First-principles data

Q: What does PBE0 give for a nearest-neighbor Nb_Hf–H_i pair in monoclinic HfO2 (P2_1/c)?
A: The pairing energy (positive = bound) for (Nb_Hf–H_i)•• from Nb_Hf• + H_i• is -0.15 eV, the pairing energy (positive = bound) for (Nb_Hf–H_i)• from Nb_Hf× + H_i• is 0.08 eV, the pairing energy (positive = bound) for (Nb_Hf–H_i)× from Nb_Hf• + H_i′ is 0.88 eV, the pairing energy (positive = bound) for (Nb_Hf–H_i)′ from Nb_Hf× + H_i′ is 0.36 eV and the pairing energy (positive = bound) for (Nb_Hf–H_i)′′ from Nb_Hf′ + H_i′ is -0.12 eV.

Task: estimate the PBE0 result for C on O's site next to Ca on Zr's site in monoclinic ZrO2 (P21/c) (remark: the host may rearrange around C_O–Ca_Zr(+1)).
Answer: pairing energy (positive = bound) for (C_O–Ca_Zr)• from C_O••• + Ca_Zr′′ 1.82 eV